Calculated properties

aqueous cleavage of the Si-O bond of Si(OSi(OH)3)F2-OSi(OH)3 (a cluster model of SiO2) by H3PO4, 3 further explicit waters, etchant at 1 mol/L, associative path by ωB97M-V/SMD//B3LYP-D4 (remark: this method missed its lab check) -> Gibbs energy of the reactant complex relative to the separated reactants (25 °C) 19.6 kJ/mol, Gibbs energy of the intermediate relative to the separated reactants (adduct, 25 °C) 19.2 kJ/mol, Gibbs energy of the second transition state relative to the separated reactants (Si-O breaks and 2 H transfers, 25 °C) 51.4 kJ/mol, Gibbs energy of the product complex relative to the separated reactants (25 °C) 32.2 kJ/mol
aqueous cleavage of the Si-Si bond of Si(AsH2)(SiH3)(OH)-SiH3 (a cluster model of silicon with arsenic) by HF2⁻, 3 further explicit waters, etchant at 1 mol/L, associative path by ωB97M-V/C-PCM//B3LYP-D4 (remark: this method missed its lab check) -> Gibbs energy of the reactant complex relative to the separated reactants (25 °C) 22.7 kJ/mol, Gibbs energy of the first transition state relative to the separated reactants (Si-F forms, 25 °C) 48.0 kJ/mol, Gibbs energy of the first intermediate relative to the separated reactants (adduct, 25 °C) 30.8 kJ/mol, Gibbs energy of the second transition state relative to the separated reactants (Si-Si breaks, 25 °C) 71.5 kJ/mol, Gibbs energy of the second intermediate relative to the separated reactants (with the bond broken and a new group on the center, 25 °C) 58.0 kJ/mol, Gibbs energy of the product complex relative to the separated reactants (25 °C) -97.2 kJ/mol
the aqueous cleavage of the Si-O bond of SiF3-OSiH3 (a cluster model of SiO2) by water (helped by HF), 3 further explicit waters, etchant at 1 mol/L, associative path by DLPNO-CCSD(T)/CBS//B3LYP-D4 plus ωB97M-V/SMD solvation (remark: this method missed its lab check) -> Gibbs energy of the reactant complex relative to the separated reactants (25 °C) 30.4 kJ/mol, Gibbs energy of the first transition state relative to the separated reactants (Si-O forms, 25 °C) 44.3 kJ/mol, Gibbs energy of the first intermediate relative to the separated reactants (adduct, 25 °C) 25.7 kJ/mol, Gibbs energy of the second transition state relative to the separated reactants (2 H transfers, 25 °C) 41.6 kJ/mol, Gibbs energy of the second intermediate relative to the separated reactants (adduct, 25 °C) 30.1 kJ/mol, Gibbs energy of the third intermediate relative to the separated reactants (adduct, 25 °C) 47.1 kJ/mol
cleavage of the Ge–O bond by HCl in water for the Ge(OH)2F-OSiH3 cluster model of oxidized SiGe, 3 further explicit waters, etchant at 1 mol/L, its parts already together, associative path by r2SCAN-D4/SMD//B3LYP-D4 (remark: this method missed its lab check) -> Gibbs energy of the reactant complex relative to the separated reactants (25 °C) 14.1 kJ/mol, Gibbs energy of the first transition state relative to the separated reactants (Ge-Cl forms, 25 °C) 19.6 kJ/mol, Gibbs energy of the first intermediate relative to the separated reactants (adduct, 25 °C) -1.1 kJ/mol, Gibbs energy of the second intermediate relative to the separated reactants (adduct, 25 °C) 18.8 kJ/mol, Gibbs energy of the third transition state relative to the separated reactants (Ge-O breaks, 25 °C) 30.0 kJ/mol, Gibbs energy of the product complex relative to the separated reactants (25 °C) 18.8 kJ/mol